alpha-Al2O3 [R-3c], Si on Al's site next to Y on Al's site, charge +1, atom: Y with 9 O at 2.05 to 2.99 Å, part of the defect | PBEsol ΔSCF on r2SCAN geometries (remark: such values missed their lab check, which had only other elements) | Y 3d core-level binding energy shift relative to substitutional Y on the Al site in charge state 0: 0.49 eV